Calculated properties

Q: What does HSE06 give for a pair made of N at the C position and an O interstitial (N(C)–O(i)) in 4H-CSi (4H polytype, charge 0, spin 1/2, on the quasi-cubic site of C, about Cs symmetry, nucleus: C with 4 Si at 1.88 to 1.90 Å, 3.57 Å from the atom with the most spin) (remark: this charge is never the stable one)?
A: The smallest-magnitude principal value of the ¹³C hyperfine tensor is 20.4 MHz, the intermediate-magnitude principal value of the ¹³C hyperfine tensor is 20.4 MHz, the largest-magnitude principal value of the ¹³C hyperfine tensor is 20.9 MHz and the core-polarization correction to the ¹³C Fermi-contact hyperfine coupling is 0.62 MHz.

Task: estimate the HSE06 result for a substitutional Cl dopant (Cl(C)) in diamond (C) (charge +1, spin 1, about C2v symmetry, nucleus: C with 4 C at 1.52 to 1.55 Å, 2.25 Å from the atom with the most spin, mean of 4 alike).
Answer: smallest-magnitude principal value of the ¹³C hyperfine tensor 15.9 MHz, intermediate-magnitude principal value of the ¹³C hyperfine tensor 16.2 MHz, largest-magnitude principal value of the ¹³C hyperfine tensor 20.8 MHz and core-polarization correction to the ¹³C Fermi-contact hyperfine coupling -0.92 MHz